DFT results

compound  system  theory  remark  result
InGaZnO4 in a low-density amorphous state at 5.24 g/cm³  Zn atom (bonded to 4 O at 1.88 to 2.17 Å), defect-free, quenched sample 5  r2SCAN with semicore states  such values missed their lab check; a learned potential made the glass  C_Q (e²qQ/h) of ⁶⁷Zn -31.5 MHz
interstitial oxygen at an asymmetric 22° grain boundary in hexagonal close-packed ruthenium, boundary planes (10 -9 -1 7)/(5 -11 6 7)  site ranked 55 of 136 from the most stable by a learned potential, 0.84 solute atoms per nm²  RPBE  not checked against measurements  segregation energy, E_seg = E(segregated) − E(most stable site in bulk Ru) -1.41 eV
a-InGaZnO (In:Ga:Zn = 5:1:6)  In atom (bonded to 5 O at 2.04 to 2.41 Å), defect-free, quenched sample 3  r²SCAN  such values missed their lab check, which had only other elements; a learned potential made the glass  C_Q(¹¹⁵In) -346 MHz; η (EFG) 0.58
superlattice of alternating rutile TiO2 and ZrO2 layers in the (110) orientation  1 and 3 cation planes in turn, stress-free, space group Pm, the ideal rutile cell's axes a ≤ b, single domain at 0 K and fixed strain  PBEsol  the same calculation in r2SCAN+rVV10 missed its lab check; the cell is polar, so this may be a frozen ferroelectric's response; undoped rutile TiO2 comes out much too soft  avg. static dielectric constant κ 37.8; zero-frequency relative permittivity along the layer normal 43.3; εa(0) 40.0; static dielectric tensor component εbb 40.0; static k value in the c direction 33.5
amorphous HfO2 with 6.7 OH per 100 Å² of surface  inhibitor layer of diethyl sulfide (bound by Et2S → Et2S*), 1.19 nm² cell, 0.8 molecules per nm²  transition-state theory on rev-vdW-DF2//r2SCAN+rVV10  r2SCAN+rVV10 missed its lab check on layers' densities and losses; one patch of a glass that a learned potential made; this layer may not form  log10 k_des (k_des in s⁻¹) for desorption of the intact molecule at 150 °C 5.9; log10 k_des (k_des in s⁻¹) for desorption of the intact molecule at 250 °C 8.0; log10 k_des (k_des in s⁻¹) for desorption of the intact molecule at 350 °C 9.4; log10 k_des (k_des in s⁻¹) for desorption of the intact molecule at 450 °C 10.4
gaseous SiEtF2  name: ethyldifluorosilicon  ωB97M-V//ωB97X-D3(BJ)  -  E(cation//cation) − E(cation//neutral) -1.19 eV; energy change on structural relaxation of the anion after vertical electron attachment -0.65 eV
Σ5 (001) twist grain boundary in fcc Rh  -  r²SCAN  -  minimum Rh–Rh separation 2.46 Å
cleavage of the Si–O bond by aqueous OH⁻ in the SiF3-OSi(OH)3 cluster model of SiO2  3 further explicit waters, etchant at 1 mol/L, associative path  ωB97M-V/SMD//B3LYP-D4  this method missed its lab check  ΔE‡_elec(gas) contribution to ΔG‡ (25 °C) 144.7 kJ mol⁻¹; implicit solvation contribution to the free energy barrier at 25 °C -74.0 kJ mol⁻¹; ZPE part of the Gibbs barrier (25 °C) -10.0 kJ mol⁻¹; ΔH_therm contribution to ΔG‡(25 °C) -7.0 kJ mol⁻¹; entropic contribution (−TΔS‡) to the Gibbs free energy of activation at 25 °C 16.2 kJ mol⁻¹
gaseous HfCl4(NCMe)  name: (acetonitrile)tetrachlorohafnium  ωB97M-V//ωB97X-D3(BJ)  -  E(cation//cation) − E(cation//neutral) -1.12 eV; energy change on structural relaxation of the anion after vertical electron attachment -0.88 eV
the gas-phase dissociative electron attachment e⁻ + BH(NMe2) → BH⁻ + NMe2  -  B2GP-PLYP-D3(BJ)//ωB97X-D3(BJ)  not checked against measurements  thermochemical threshold at 0 K 4.61 eV
amorphous In-Ga-O with In:Ga = 1:1  O atom (bonded to 3 In; 3.29 Å from the defect) at an O vacancy (charge 0; the missing O was bonded to 2 In and 1 Ga; nearest metals Ga at 1.7 Å, In at 1.9 Å, In at 2.0 Å, Ga at 3.7 Å and In at 3.7 Å)  HSE06 on r2SCAN geometries  such values missed their lab check; a learned potential made the glass; the structure isn't a minimum in HSE06  NQCC C_Q for ¹⁷O 6.06 MHz
gas-phase reaction SiHBr3 → SiBr3 + H  -  CCSD(T)//PBE0-D3(BJ)  -  DH_298 (bond dissociation enthalpy) 372.8 kJ mol⁻¹
methylated amorphous SiO2 (a model of SiOCH), with 2.8 Si-CH3 and 1.4 OH per nm²  reaction O-H* + Ru(PhEt)(Et-chd) → O-Ru(Et-chd)(PhEt·H)* (Ru(PhEt)(Et-chd) = (1-ethyl-1,4-cyclohexadiene)(ethylbenzene)ruthenium), 1.45 nm² cell, gas at 10 Pa  transition-state theory on rev-vdW-DF2//r2SCAN+rVV10  this method missed its lab check on sticking probabilities; a lower path may exist; one patch of a glass that a learned potential made; the slab may have a lower form; with estimated vibrations  log10 of the first-order rate constant for reaction of the adsorbed species, in s⁻¹, at 250 °C 0.1
the reaction Si3H8* → SiH3SiHSiH3* + H* on Si-terminated C54-TiSi2(111) precovered with 10.3 Cl per nm²  1.36 nm² cell  harmonic transition-state theory on r2SCAN+rVV10//rev-vdW-DF2  the same calculation in rev-vdW-DF2 missed its lab check on clean surfaces' barriers; the surface itself rearranges; the layer rearranges into a lower form than its reference; an adsorbed state may be short-lived; the layer rearranges into a higher form than its reference, and a lower one may exist; the layer has a lower arrangement that the search missed; counts from the reactant's rearranged layer; the top may be too high, as its layer is in a higher form than the reactant's; may include a further rebuilding of the surface  base-10 logarithm of the per-site reverse rate constant in s⁻¹ at 300 °C and unit coverages -3.9
a-InGaZnO (In:Ga:Zn = 1:2:1)  O atom (neighbours Ga at 1.86 Å (which has 5 O), Zn at 1.91 Å (4 O), In at 2.06 Å (5 O); 2.53 Å from the defect) at an O vacancy (charge +2; the missing O was bonded to 1 In and 2 Ga; nearest metals In at 1.8 Å, Ga at 1.9 Å, Ga at 2.2 Å, Ga at 3.5 Å and Zn at 3.7 Å)  HSE06 ΔSCF on r2SCAN geometries  not checked against measurements; a learned potential made the glass; includes a lasting rearrangement of the glass; without the cell's charged background, about 0.2 eV higher per unit of positive charge  XPS chemical shift ΔEb of the O 1s level relative to its mean in the defect-free film -0.51 eV
SrSnO3 with the perovskite structure  (110) film at 0% biaxial strain, space group P-1, pseudocubic axes a ≤ b, single domain at 0 K and fixed strain  LDA  not checked against measurements; functionals give different space groups  large-signal out-of-plane permittivity over ±1 MV/cm 16.3; out-of-plane polarization change ΔP⊥ under an applied field of 1 MV/cm 1.35 μC/cm2; out-of-plane energy storage density at 1 MV/cm 0.68 J/cm³